First-principles data

Within DFT (r2SCAN), Bi6NpO12 in R-3 is found to have a density of 9.04 g/cm³, an energy above competing phases of -12 meV/atom and a cohesive energy of 4.44 eV/atom.